Calculated properties

Within r2SCAN meta-GGA, TiSn2 (space group I4/mcm) is found to have a worst-axis ρ0λ of 20.8 ×10⁻¹⁶ Ω m².
Within r2SCAN meta-GGA, TiTaCo (space group Fddd, #70) is found to have a worst-axis ρ0λ of 19.0 ×10⁻¹⁶ Ω m² and a spin polarisation of the current of 11 %.
NiAl8 (space group I4/mmm) was studied in r2SCAN meta-GGA, where its worst-axis ρ0λ equals 8.44 ×10⁻¹⁶ Ω m².
Within r2SCAN meta-GGA, Y13Ag2 (space group P-1, #2) is found to have a worst-axis ρ0λ of 48.9 ×10⁻¹⁶ Ω m² and a spin polarisation of the current of -10 %.
V2Rh6Ir (space group C2/m, #12) was studied in r2SCAN meta-GGA, where its worst-axis ρ0λ equals 11.7 ×10⁻¹⁶ Ω m².
MnRuIr3 (space group C2/m, #12) was studied in r2SCAN meta-GGA, where its worst-axis ρ0λ equals 24.7 ×10⁻¹⁶ Ω m².
Within r2SCAN meta-GGA, PdAu4Zn (space group C2/m, #12) is found to have a worst-axis ρ0λ of 11.7 ×10⁻¹⁶ Ω m².
Within r2SCAN meta-GGA, Ba2IrAu3Sn4 (space group P-4m2, #115) is found to have a worst-axis ρ0λ of 49.4 ×10⁻¹⁶ Ω m².